First-principles data

HSE03 predicts that a neutral O vacancy (site 3 of 6) in Mg3GaAlO6 in R3m (44-atom cell) has a calculated widest gap near the Fermi level of 2.416 eV and a calculated gap between filled and empty levels of 2.416 eV.
DFT-PBE predicts that the P_{C} defect in Nb2SC MAX phase in P6_3/mmc, hexagonal (1 in 8) has a density of states within about 0.4 eV of the Fermi level of 0.488 states/eV per atom.